Computed values

With mBEEF, we obtain for ZrTiMo2Ge2 (Pmn2_1) a density of states within about 0.4 eV of the Fermi level of 0.489 states/eV per atom.
With DFT-PBEsol, we obtain for TiFeIrGa (F-43m) a density of states within about 0.4 eV of the Fermi level of 0.333 states/eV per atom.
With r2SCAN+D3(BJ)-ATM, we obtain for niobium replacing aluminum in B2 RhAl (substitution level 1/16) a density of states within about 0.4 eV of the Fermi level of 0.437 states/eV per atom.
With DFT-PBEsol, we obtain for gallium replacing germanium in Sr2Au4Al3Ge (P-4m2) (substitution level 1/4) a density of states within about 0.4 eV of the Fermi level of 0.418 states/eV per atom.
Calculations on a neutral Mg-on-Sn antisite in MgLaSn (P4/nmm) (24-atom cell) with DFT-PBEsol yield a density of states within about 0.4 eV of the Fermi level of 0.768 states/eV per atom.
With HISS, we obtain for Pb substituting for Al in Sc4Cu2GaAl (R-3m) (1 in 4) a density of states within about 0.4 eV of the Fermi level of 0.406 states/eV per atom.
With optB88-vdW, we obtain for Ru2Co3Ni5 (P3m1) a density of states within about 0.4 eV of the Fermi level of 1.318 states/eV per atom, a spin polarisation near the Fermi level of -37.43 % and a largest spin moment on one atom of 1.694 μB.
Calculations on chromium replacing vanadium in VWMoRu (F-43m) (substitution level 1/8) with DFT-PBEsol yield a density of states within about 0.4 eV of the Fermi level of 0.984 states/eV per atom, a spin polarisation near the Fermi level of 7.73 %, a net spin moment of the cell of 2.467 μB and a largest spin moment on one atom of 2.048 μB.
With DFT-r2SCAN, we obtain for TaNb2WCo12 (P3m1) a density of states within about 0.4 eV of the Fermi level of 0.839 states/eV per atom.
With r2SCAN+D3(BJ), we obtain for a neutral sulfur vacancy (site 4 of 10) in Ta3NbMoS10 (R3m) (cell size N_atoms = 45) a density of states within about 0.4 eV of the Fermi level of 0.476 states/eV per atom.
Calculations on a neutral Ti vacancy (site 2 of 2) in Ti3TaNb2Ru6 (P-3m1) (36-atom cell) with DFT-r2SCAN yield a density of states within about 0.4 eV of the Fermi level of 0.711 states/eV per atom.
With DFT-HSE06, we obtain for HfZr2TiN4 (P3m1) a density of states within about 0.4 eV of the Fermi level of 0.214 states/eV per atom.
Calculations on TiNb3Co7Cu (Cm) with DFT-HSE06 yield a density of states within about 0.4 eV of the Fermi level of 0.739 states/eV per atom.
Calculations on neutral antisite barium on the calcium sublattice in BaCaZnIn (F-43m) (cell size N_atoms = 32) with SOGGA yield a density of states within about 0.4 eV of the Fermi level of 0.730 states/eV per atom.
With DFT-PBEsol, we obtain for lutetium replacing yttrium (next to 3 Ge and 3 Te) in Y8PtGe3Te4 (R-3m) (substitution level 1/16) a density of states within about 0.4 eV of the Fermi level of 0.417 states/eV per atom.
With DFT-HSE06, we obtain for Ag substituting for Pd (site 2 of 4) in Co3Pd2 (P3m1) (25% Ag) a density of states within about 0.4 eV of the Fermi level of 0.386 states/eV per atom, a spin polarisation near the Fermi level of -40.85 %, a net spin moment of the cell of 13.77 μB and a largest spin moment on one atom of 2.370 μB.
Calculations on neutral antisite aluminum on the hafnium sublattice (site 4 of 5) in Hf12ZrAl3 (P4/mmm) (cell size N_atoms = 32) with DFT-PBEsol yield a density of states within about 0.4 eV of the Fermi level of 0.944 states/eV per atom.
With DFT-HSE06, we obtain for a neutral barium vacancy in Ba2Zr6O13 (C2/m) (cell size N_atoms = 42) a density of states within about 0.4 eV of the Fermi level of 0.020 states/eV per atom.
Calculations on TiPdZn2 (F-43m) with DFT-HSE06 yield a density of states within about 0.4 eV of the Fermi level of 0.376 states/eV per atom.
With rSCAN, we obtain for G-phase MnAl12 a density of states within about 0.4 eV of the Fermi level of 0.275 states/eV per atom.
With vdW-DF-cx, we obtain for Sr3Ga8 (C2/m) a density of states within about 0.4 eV of the Fermi level of 0.379 states/eV per atom.
With DFT-PBEsol, we obtain for Li substituting for Co in delafossite PdCoO2 (R-3m) (1 in 7) a density of states within about 0.4 eV of the Fermi level of 0.594 states/eV per atom, a spin polarisation near the Fermi level of -4.65 % and a largest spin moment on one atom of 0.043 μB.
Calculations on Ge substituting for Fe (next to 8 Fe) in D03 Fe3Ga (Fm-3m) (16.7% Ge) with DFT-r2SCAN (remark: doubtful: this method may have relaxed the cell to another structure than the given one) yield a density of states within about 0.4 eV of the Fermi level of 0.654 states/eV per atom, a spin polarisation near the Fermi level of -50.90 %, a net spin moment of the cell of 12.18 μB and a largest spin moment on one atom of 2.796 μB.
Calculations on CaCo6As4 (P-6m2) with DFT-PBEsol yield a density of states within about 0.4 eV of the Fermi level of 0.695 states/eV per atom.